Simulation summary

At the ωB97X-D3(BJ) level, gaseous Ge(hmds)2 (name: bis(bis(trimethylsilyl)amido)germanium) shows a r(Ge-N) (center to ligand) of 1.864 Å and an angle between two Ge–N bonds of 105 degrees. According to B3LYP-D4/C-PCM, the third intermediate in the aqueous cleavage of the Ge-N bond of GeF3-NHGe(OH)3 (a cluster model of the oxidised surface of a nitride of Ge) by HCl (3 further explicit waters, etchant at 1 mol/L, its parts already together, associative path; at this point: adduct) has a Ge–N_LG distance (LG: leaving group) of 2.044 Å.